DFT results

Q: What does r2SCAN give for a metal with a share of the trapped electrons at an O vacancy holding one H (charge -1; with two electrons trapped on metals) in amorphous phase of InGaZnO4 (270 K/ps quench) (remark: such values missed their lab check, which had only other elements; a learned potential made the glass; most sites may ionize in a larger cell; some sites aren't minima in HSE06; most sites include a lasting rearrangement of the glass; most sites are probably less stable than at charge +1)?
A: The mean absolute ¹¹⁵In NQCC (C_Q) for 25 sites occupied by In is 313 MHz, the ¹¹⁵In nuclear quadrupole coupling constant C_Q (absolute value, minimum over 25 indium sites) is 99 MHz, the largest ¹¹⁵In NMR quadrupolar coupling magnitude C_Q among 25 sites where the atom in question is indium is 566 MHz, the 1σ scatter of absolute ¹¹⁵In C_Q values over 25 sites occupied by In is 114 MHz, the mean absolute nuclear quadrupole coupling constant C_Q of indium-115 across the 9 sites with 3 bonded oxygen neighbours is 344 MHz and the mean absolute nuclear quadrupole coupling constant C_Q of indium-115 across the 8 sites with 4 bonded oxygen neighbours is 268 MHz.